Computed values

Compound & System & Method & Remark & Highest harmonic wavenumber of the defect with the host atoms frozen [cm-1] & Average partial charge of that oxygen from Bader analysis [e] \\
\hline
water interstitial (H2O or 2 OH) in a-InGaZnO$_4$ (low density, 4.75 g cm⁻³) & charge 0, as two hydroxyls, with O bonded to Zn at 2.08 Å, In at 2.22 Å, Zn at 2.23 Å, and O bonded to Zn at 2.01 Å, In at 2.36 Å, In at 2.37 Å & r2SCAN & a learned potential made the glass & 3817 & -1.25 \\